First-principles data

Compound; Symmetry; System; Method; Remark; Surface energy per unit area [J/m2]
monoclinic SeSn₃Te₂(112̄); Cm; -; r2SCAN+rVV10; -; 0.33
hexagonal AlN₃Zr₄(101̄0); P6₃/mmc; -; PBEsol; -; 1.88
rhombohedral AlAsGe₈(101̄4); R3m; -; r2SCAN+rVV10; may be polar; 1.23
Cs4Te2Se3S; P1; (10-1) surface; r2SCAN+rVV10; -; 0.28
orthorhombic Ca₄MgS₅(130); Immm; -; r²SCAN; -; 0.63
cubic Cs₂H₆Sn(551); Fm3̄m; -; r²SCAN; -; 0.13
tetragonal CoHf₂RhSb₂(111); I4̄2d; without spin polarization; r²SCAN; may be polar; 1.98
orthorhombic Mg₁₁Tm₃(013); Immm; -; r²SCAN; -; 0.89
V2C; P42/mnm; (111) surface; r²SCAN; -; 3.05
cubic Cu₂OTi₃(110); P4₁32; -; r²SCAN; -; 2.01
rhombohedral LiO₃V(011̄2); R3c; -; r²SCAN; -; 0.78
(O2)NbF6; Immm; (112) surface; r2SCAN+rVV10; perhaps lowered by a distortion; 0.09
rhombohedral AlCaH₂₄Ir₂ReY₄(0001); R3m; -; r²SCAN; may be polar; 0.90
SnGeS2; P21/m; (20-1) surface; r2SCAN+rVV10; -; 0.34
hexagonal Ga₃LiP₄Sn(112̄1); P6₃mc; -; r2SCAN+rVV10; may be polar; 1.08
CaGdCoNi3; R3m; (0001) surface; r²SCAN; -; 1.38
tetragonal Si₃Tc₄V(112); I4/mcm; -; r²SCAN; -; 2.44
orthorhombic CuGaS₂(110); Pna2₁; -; r²SCAN; -; 0.54
Bi2CdO4; P42/mbc; (100) surface; r²SCAN; -; 0.52
tetragonal Al₆HfZr(116); I4mm; -; PBEsol; -; 1.73
monoclinic BaCd₂Li₂NaSb₄Y(101); P2₁/m; -; r²SCAN; -; 0.37
trigonal Mo₆TiV₂(213̄0); P3̄1m; -; r²SCAN; -; 3.11
cubic O₁₂Pb₂Si₃Te₂(100); P2₁3; -; r²SCAN; -; 0.90
orthorhombic Cd₃MgSb₈(221); C222; -; r2SCAN+rVV10; -; 0.54